Computed values

We ran rev-vdW-DF2 on Al(CH3CH(CH2)CH3)Cl2 adsorbed on Al-terminated D023-ZrAl3(110) and found that its zero-point energy change on adsorption (ΔZPE) is -0.01 eV, its adsorbate net charge from Bader charge analysis is -1.13 e, its ΔΦ (after minus before adsorption) at one adsorbate per 1.47 nm² is 0.22 eV and its wavenumber of the stiffest harmonic adsorbate mode is 2990 cm-1.